First-principles data

Crystal & Space group & System & Functional & Remark & Result \\
\hline
the gas-phase dissociation IrOI → IrO + I & - & - & ωB97M-V//ωB97X-D3(BJ) & not checked against measurements; unsure, as CCSD(T) disagrees; a ground state's spin is unsure; spin-contaminated & bond dissociation energy at 0 K 2.63 eV \\
a-InGaZnO (In:Ga:Zn = 3:1:2) & - & O atom (bonded to 1 In and 2 Zn at 1.87 to 2.07 Å), no defects, quench #5 & LAK on r²SCAN geometries & such values missed their lab check; a learned potential made the glass & NQCC C_Q for ¹⁷O 4.48 MHz \\
substitutional Cl at the O site in amorphous InGaZnO$_4$ & - & - & r²SCAN & a learned potential made the glass; not checked against measurements & standard deviation over sites of the reaction energy for filling the O vacancy from ½Cl$_2$ (charge 0 when empty, +1 when filled, Fermi level at the CBM) 0.54 eV; standard deviation over sites of the reaction energy for filling the O vacancy from ½Cl$_2$ (charge +2 when empty, +1 when filled, Fermi level at the CBM) 0.58 eV \\
α-cristobalite SiO$_2$(101) slab bearing 4.9 NH$_2$ per square nanometer of surface & - & band of the bend of NH bonded to Hf and Si (one mode per cell) at the reacting site after the step N-H* + HfCl4 → N-HfCl3* + HCl, supercell cross-section 1.6 nm² & PBEsol & not checked against measurements; one of several forms of this termination; the product may have lower forms; rough, from few k-points & IR intensity per cell summed over both in-plane directions 360 km/mol \\
wurtzite ZnO(0001) slab prefluorinated with 5.6 bridge-site F/nm² and then modified by substituting 2 F for each of 0.9 O/nm² & - & removal of one surface atom as ZnF2(g), 1.08 nm^2 surface supercell & r²SCAN+rVV10 & not checked against measurements; a rebuilt layer, which a real surface needn't reach; an upper bound; the polar slab has an unscreened field & removal energy at the easiest site found, with any ligands taken from the surface 4.40 eV \\
a free-standing (001) film of 6 cation layers cut from tetragonal (P42/nmc) Hf0.5Zr0.5O2 & - & indexed on a 3.6 × 3.6 × 5.2 Å cell, Hf and Zr in alternate planes, with 3 H2O taken up on each face per 26 Å² cell & r²SCAN+rVV10 & not checked against measurements; the film left that phase as it relaxed, and what it became depends on the search & avg. cation Bader charge, cation layer no. 1 from surface, avg. of both faces 2.69 e; avg. cation Bader charge, cation layer no. 2 from surface, avg. of both faces 2.67 e; avg. cation Bader charge, cation layer no. 3 from surface, avg. of both faces 2.67 e \\
H-transfer step from adsorbed CH$_2$ to the Ru(10$\bar{1}$5) surface, CH$_2$* → CH* + H* & - & - & rev-vdW-DF2 & not checked against measurements & surface reaction energy ΔE, each adsorbate in its own cell -0.59 eV \\
free-standing 2H-MoS$_2$ monolayer containing Nb_Mo beside V_S & - & - & r²SCAN+rVV10+SOC & such values missed their lab check & donor level (+/0) above E$_v$ -0.30 eV; donor level (+/0) below E$_c$ 2.03 eV; ε(+1/0) vs. vacuum -6.42 eV; acceptor level (0/-) above E$_v$ 0.63 eV; acceptor level (0/-) below E$_c$ 1.10 eV; ε(0/-1) vs. vacuum -5.50 eV \\
bare α-Al2O3(0001) & - & C atom (in C4H10Ga; bonded to 2 H, C and Ga, and to Al of the surface) of reacted GaEt3 (split into C4H10Ga (on Al and O) and C2H5 (on Al)), coverage 0.73 per nm² & r²SCAN+rVV10 & other products may be lower & minimum bond distance r$_{min}$(C–H) 1.09 Å; longest C–H bond length 1.12 Å; bond length d(C-C) 1.54 Å; C–Ga bond length 2.29 Å; C–Al(surf) bond length 2.08 Å; height above the topmost non-hydrogen atom of the adsorbate-free surface 2.4 Å \\
Hf$_3$Sb & No. 82 & r2SCAN lattice parameters and atomic positions & PBEsol + Boltzmann transport with a constant mean free path & not checked against measurements & Δρ$_⊥$/ρ$_0$ (orbital, averaged over three axes, Bλ = 100 T·nm) 2.7 %; Δρ$_⊥$/ρ$_0$ (orbital, averaged over three axes, Bλ = 1000 T·nm) 76 %; orbital magnetoresistance with field parallel to current (average of three axes, B times mean free path = 100 T nm) 1.2 %; orbital magnetoresistance with field parallel to current (average of three axes, B times mean free path = 1000 T nm) 23 % \\
1T-HfSe$_2$ monolayer, free-standing, with one top-side Se point vacancy and one Ag atom & - & activated state for permeation through the membrane & r²SCAN+rVV10 & the spin state depends on the k-mesh & Hirshfeld magnetic moment of Ag 0.15 μB; N↑ − N↓ 1 μB \\
Al substituting for one Rh atom in the first layer of the Rh(111) surface & - & - & BEEF-vdW on rescaled rev-vdW-DF2 geometries & the same calculation in rev-vdW-DF2 missed its lab check on pure metals & substitution energy of Al for Rh relative to bulk Al and bulk Rh -1.98 eV; ΔE$_{seg}$ (this site minus the equivalent site at 4.3 Å depth) -0.26 eV \\